{"compound": "Hf2S2SeTe", "system": "sheet, +1.2% biaxial strain in its plane", "method": "PBE", "total energy per atom referenced to zero strain [meV atom⁻¹]": 2.694, "average in-plane stress σ_2D (+ tensile, − compressive) [N/m]": 0.948}
{"compound": "cesium gold copper oxide Cs₆AuCuO₂", "space_group": "P6̄m2", "system": "biaxial ε_∥ = -0.5%, (0001) plane", "method": "PBEsol", "total energy per atom referenced to zero strain [meV atom⁻¹]": 0.271}
{"compound": "ScBSe₃", "space_group": "I4̄m2", "system": "biaxial ε_∥ = +3%, (001) plane", "method": "PBE", "total energy per atom referenced to zero strain [meV atom⁻¹]": 20.96, "average in-plane normal stress (+ tensile, − compressive) [GPa]": 5.281}
{"compound": "cubic SrTiO₃", "space_group": "Pm3̄m", "system": "[111] axis strained uniaxially by +1%", "method": "HSE06", "remark": "doubtful: it includes the strain energy of another functional's geometry", "total energy per atom referenced to zero strain [meV atom⁻¹]": -1.153}
{"compound": "Sr2H2ClBr", "space_group": "P4mm", "system": "+2.25% shear strain between [110] and [001]", "method": "AM05", "total energy per atom referenced to zero strain [meV atom⁻¹]": 0.766, "shear stress [GPa]": 0.532}
{"compound": "HfTi₃C₃N", "space_group": "R3m", "system": "biaxial ε_∥ = -1%, (0001) plane", "method": "GFN1-xTB (tight binding)", "total energy per atom referenced to zero strain [meV atom⁻¹]": 2.590, "average in-plane normal stress (+ tensile, − compressive) [GPa]": -4.817}
{"compound": "Mg2GeSiO6", "space_group": "R3", "system": "+1.5% shear strain between [11-20] and [0001]", "method": "PBE", "total energy per atom referenced to zero strain [meV atom⁻¹]": 0.571, "shear stress [GPa]": 1.276}
{"compound": "SnSi₃CGe₃", "space_group": "Cm", "system": "[001] axis strained uniaxially by +2.4%", "method": "PBE", "total energy per atom referenced to zero strain [meV atom⁻¹]": 5.186, "longitudinal stress in uniaxial tension (+) or compression (−) [GPa]": 3.343}